formula & space group & case & method & result & lab value \\
\hline
Fe$_{3}$Si & Fm-3m, No. 225 & under uniaxial strain of -1.6% in the [001] direction & DFT-PBEsol & D(E) averaged from about 0.2 eV below to about 0.2 eV above E$_{F}$ 0.914 states/eV per atom; mean magnitude of the group velocity on the Fermi surface 2.041 10⁵ m/s; spin polarisation near the Fermi level 15.55 %; highest spin magnetic moment among all atomic sites 2.477 μ_B; elastic strain energy 1.579 meV/atom; longitudinal stress in uniaxial tension (+) or compression (−) -2.916 GPa & unstrained Fe3Si (Cu2MnAl type, Fm-3m): ordered moment 2.15 μB (for Fe, Fe II site) \\
B19 MoRh & Pmma & - & AM05 & D(E) averaged from about 0.2 eV below to about 0.2 eV above E$_{F}$ 0.765 states/eV per atom; mean magnitude of the group velocity on the Fermi surface 5.193 10⁵ m/s & - \\
In$_{2}$AlNSb$_{2}$ & P3m1, No. 156 & at p = 6 GPa & DFT-HSE06 & D(E) averaged from about 0.2 eV below to about 0.2 eV above E$_{F}$ 0.099 states/eV per atom & - \\
Mg$_{4}$Ag$_{3}$In & P4/mmm, No. 123 & - & vdW-DF-C09 & D(E) averaged from about 0.2 eV below to about 0.2 eV above E$_{F}$ 0.261 states/eV per atom & - \\
CuAgZn$_{2}$ & Fm-3m, No. 225 & constrained to the PdAgZn$_{2}$ lattice & N12 & D(E) averaged from about 0.2 eV below to about 0.2 eV above E$_{F}$ 0.248 states/eV per atom; mean magnitude of the group velocity on the Fermi surface 13.98 10⁵ m/s & - \\
LiAl3 & Cmmm & - & DFT (LDA) & D(E) averaged from about 0.2 eV below to about 0.2 eV above E$_{F}$ 0.384 states/eV per atom; mean magnitude of the group velocity on the Fermi surface 10.81 10⁵ m/s & - \\
TiBiS$_{2}$ & P-6m2, No. 187 & - & r2SCAN-L & D(E) averaged from about 0.2 eV below to about 0.2 eV above E$_{F}$ 0.324 states/eV per atom; mean magnitude of the group velocity on the Fermi surface 6.328 10⁵ m/s; spin polarisation near the Fermi level 1.10 %; highest spin magnetic moment among all atomic sites 0.679 μ_B & - \\
VMnGa & I4mm & -0.75% uniaxial strain along [001] & DFT (LDA) & D(E) averaged from about 0.2 eV below to about 0.2 eV above E$_{F}$ 1.028 states/eV per atom; mean magnitude of the group velocity on the Fermi surface 2.134 10⁵ m/s; elastic strain energy 0.526 meV/atom; longitudinal stress in uniaxial tension (+) or compression (−) -1.593 GPa & - \\
BaLaAg$_{2}$Zn$_{2}$ & P-3m1, No. 164 & - & r2SCAN+SOC & D(E) averaged from about 0.2 eV below to about 0.2 eV above E$_{F}$ 0.700 states/eV per atom & - \\
Sc3GeSe2 & Immm & - & r2SCAN-L & D(E) averaged from about 0.2 eV below to about 0.2 eV above E$_{F}$ 0.354 states/eV per atom & - \\
ordered Hf$_{0.5}$Zr$_{0.5}$Ta$_{2}$ & F-43m, No. 216 & - & DFT (LDA) & D(E) averaged from about 0.2 eV below to about 0.2 eV above E$_{F}$ 2.109 states/eV per atom & - \\
V2W & I4/mmm & on the lattice of Ta2W & DFT-PBEsol & D(E) averaged from about 0.2 eV below to about 0.2 eV above E$_{F}$ 1.478 states/eV per atom; mean magnitude of the group velocity on the Fermi surface 3.057 10⁵ m/s & - \\